DFT results

ordered TaW0.8Mo0.2 (P4/mmm, no. 123), uniaxially strained by -3% along [110] | r²SCAN | density of states within about 0.2 eV of the Fermi level 0.637 states/eV per atom | uniaxial stress, positive in tension -7.279 GPa
MnAu9Cu2 (P4/mmm, no. 123), under 15 GPa | OFR2 | density of states within about 0.4 eV of the Fermi level 0.342 states/eV per atom | spin polarisation near the Fermi level -25.55 % | largest spin moment on one atom 4.096 μB